Compound	Symmetry	Theory	Remark	Result
SrPb2V2O8	No. 166	DFT-HSE06	-	D_calc 6.452 g/cm^3; mean nearest-neighbour (NN) spacing 1.878 Å; unit-cell parameter a 5.695 Å; cell parameter along the c axis 20.12 Å; average bond length from Pb to its 10 closest atoms 2.791 Å
Sr2TaNbO6	No. 225	DFT-r2SCAN	-	D_calc 6.864 g/cm^3; mean nearest-neighbour (NN) spacing 2.179 Å; unit-cell parameter a 8.080 Å; average bond length from Sr to its 12 closest atoms 2.857 Å
SrMgAl2Si2	No. 164	DFT-r2SCAN	-	D_calc 2.980 g/cm^3; mean nearest-neighbour (NN) spacing 2.759 Å; unit-cell parameter a 4.503 Å; cell parameter along the c axis 7.045 Å; average bond length from Si to its 7 closest atoms 2.776 Å; average bond length from Al to its 7 closest atoms 2.710 Å
Fe2Pd6CuAg	No. 8	DFT-PBEsol	-	D_calc 10.97 g/cm^3; mean nearest-neighbour (NN) spacing 2.617 Å; unit-cell parameter a 11.27 Å; lattice parameter b 2.747 Å; cell parameter along the c axis 9.128 Å; conventional-cell β 99.36 °
Hf2Ti2Mn3Ir	Pmmm	DFT-PBEsol	-	D_calc 11.61 g/cm^3; mean nearest-neighbour (NN) spacing 2.631 Å; unit-cell parameter a 3.075 Å; lattice parameter b 4.341 Å; cell parameter along the c axis 8.677 Å; average bond length from Hf to its 8 closest atoms 2.660 Å
Pd2Pt7AuAg	No. 8	DFT-r2SCAN	-	D_calc 18.25 g/cm^3; mean nearest-neighbour (NN) spacing 2.757 Å; unit-cell parameter a 14.40 Å; lattice parameter b 3.915 Å; cell parameter along the c axis 6.270 Å; conventional-cell β 104.2 °
Yb3LuO4Cl4	No. 6	rev-vdW-DF2	-	D_calc 6.845 g/cm^3; mean nearest-neighbour (NN) spacing 2.385 Å; unit-cell parameter a 6.406 Å; lattice parameter b 3.698 Å; cell parameter along the c axis 9.459 Å; conventional-cell β 103.0 °
Mn8CoNi3Al4	No. 215	DFT-PBEsol	doubtful	D_calc 7.074 g/cm^3; mean nearest-neighbour (NN) spacing 2.455 Å; unit-cell parameter a 5.684 Å; average bond length from Co to its 8 closest atoms 2.453 Å; average bond length from Ni to its 8 closest atoms 2.464 Å
Ca4H2F2BrCl3	No. 42	r²SCAN+D3(BJ)	-	D_calc 3.095 g/cm^3; mean nearest-neighbour (NN) spacing 2.520 Å; unit-cell parameter a 7.658 Å; lattice parameter b 7.671 Å; cell parameter along the c axis 14.12 Å; average bond length from Br to its 8 closest atoms 3.088 Å
Ca2Cu8SbAs3	No. 38	DFT-r2SCAN	-	D_calc 6.852 g/cm^3; mean nearest-neighbour (NN) spacing 2.547 Å; unit-cell parameter a 3.958 Å; lattice parameter b 10.65 Å; cell parameter along the c axis 10.75 Å; average bond length from Sb to its 6 closest atoms 2.604 Å
LaSc3O6	No. 146	DFT-r2SCAN	-	D_calc 4.801 g/cm^3; mean nearest-neighbour (NN) spacing 2.103 Å; unit-cell parameter a 5.552 Å; cell parameter along the c axis 14.37 Å; average bond length from La to its 6 closest atoms 2.494 Å; average bond length from Sc to its 6 closest atoms 2.134 Å
SbAsAg2Se4	P2/m	DFT-r2SCAN	-	D_calc 6.671 g/cm^3; mean nearest-neighbour (NN) spacing 2.799 Å; average bond length from Sb to its 6 closest atoms 2.859 Å; average bond length from As to its 6 closest atoms 2.771 Å